When the reaction Cl* + H* → HCl(g) (recombinative desorption; both atoms leave one Si atom) with both atoms from the first of two neighbouring top atoms that aren't dimerised (SiH-Cl and SiH-H) on H/Si(001)-(2×1), H-covered everywhere but the reaction site (surface cell area 2.36 nm²) is calculated with r2SCAN+rVV10, the ZPE contribution to the activation energy is -0.12 eV and the change in zero-point energy on reaction to the separated products is -0.08 eV.
When the etch step (*O)2GeF2 + HCl(g) → (*O)GeClF2 + *OH (HCl breaking the Ge-O back bond; once the site has reacted with 1 HF; Ge in place of the reacting Si atom) on α-cristobalite SiO2(101) surface with 4.9 single silanols/nm² (1.63 nm² supercell) is calculated with r2SCAN+rVV10, the zero-point energy term ΔZPE in the reaction barrier from the adsorbed state is -0.04 eV, the ZPE(TS) − ZPE(separated reactants) is 0.01 eV, the ZPE correction to the reactant adsorption energy is 0.05 eV and the change in zero-point energy from the separated reactants to the product is 0.12 eV.